SnGe5Se12 (space group C2), +2% uniaxial strain along [100] / PBEsol / strain-induced change in total energy 0.850 meV atom⁻¹ / axial stress under uniaxial loading (tensile positive) 0.532 GPa
TiSiO4 (titanium orthosilicate) (space group Pmmm), -2% biaxial strain in the (001) plane / PET-OMat-S (machine-learned potential) / strain-induced change in total energy 16.24 meV atom⁻¹ / direction-averaged in-plane stress σip (positive for tension) -14.30 GPa
Mn4WNb (space group P-3m1), +3% biaxial strain in the (0001) plane / r2SCAN / strain-induced change in total energy 31.19 meV atom⁻¹ / direction-averaged in-plane stress σip (positive for tension) 13.06 GPa
SrBi2SnO6 (space group R3), -2.4% biaxial strain in the (10-10) plane / PBEsol / strain-induced change in total energy 4.137 meV atom⁻¹ / direction-averaged in-plane stress σip (positive for tension) -1.755 GPa
Sc4SeTe2 (space group R-3m), +1% biaxial strain in the (11-20) plane, other dimensions held / PET-OMat-S (machine-learned potential) / strain-induced change in total energy 2.299 meV atom⁻¹ / direction-averaged in-plane stress σip (positive for tension) 1.457 GPa
AuCuK2Cl6 (space group I4/mmm), +0.5% biaxial strain in the (001) plane / HSE06 / strain-induced change in total energy -0.005 meV atom⁻¹ / direction-averaged in-plane stress σip (positive for tension) 0.185 GPa
β-trilithium phosphate, -3% uniaxial strain along [100] / PET-OMat-S (machine-learned potential) / strain-induced change in total energy 2.779 meV atom⁻¹ / axial stress under uniaxial loading (tensile positive) -3.093 GPa
Cu4I3Cl (space group P-43m), -1.5% biaxial strain in the (001) plane, other dimensions held / PET-OMAD-S+D3(BJ) (machine-learned potential) / strain-induced change in total energy 4.178 meV atom⁻¹ / direction-averaged in-plane stress σip (positive for tension) -1.968 GPa
Sr2LaTaO6 (space group C2/m), -3% biaxial strain in the (001) plane / MACE-MPA-0 (machine-learned potential) / strain-induced change in total energy 14.75 meV atom⁻¹ / direction-averaged in-plane stress σip (positive for tension) -5.126 GPa
AlTi3N (space group Pm-3m), +3.6% uniaxial strain along [001] / r²SCAN-L (remark: doubtful) / strain-induced change in total energy 0.548 meV atom⁻¹
PtAlIn (space group P4/nmm), +2.25% uniaxial strain along [100] / r²SCAN-L (remark: doubtful) / strain-induced change in total energy 3.594 meV atom⁻¹
Sn2CsBr5 (space group I4/mcm), +1.5% uniaxial strain along [110] / CHGNet 0.3.0 (machine-learned potential) / strain-induced change in total energy 0.174 meV atom⁻¹ / axial stress under uniaxial loading (tensile positive) 0.087 GPa
Nb6TaZr (space group Amm2), +1.2% shear strain between [001] and [010] / PET-OMAD-S (machine-learned potential) / strain-induced change in total energy 0.115 meV atom⁻¹ / shear stress σs 0.152 GPa
Bi8Te3 (space group R-3m), -1% uniaxial strain along [0001] / SCAN+rVV10 / strain-induced change in total energy 0.320 meV atom⁻¹ / axial stress under uniaxial loading (tensile positive) -0.352 GPa
MnZrO3 (space group R3c), +0.75% biaxial strain in the (0001) plane / PET-OMat-S (machine-learned potential) / strain-induced change in total energy 1.172 meV atom⁻¹ / direction-averaged in-plane stress σip (positive for tension) 2.051 GPa
Ti3Mo5 (space group P4/mmm), -2.4% biaxial strain in the (110) plane / PET-OMat-S (machine-learned potential) / strain-induced change in total energy 10.87 meV atom⁻¹ / direction-averaged in-plane stress σip (positive for tension) -4.776 GPa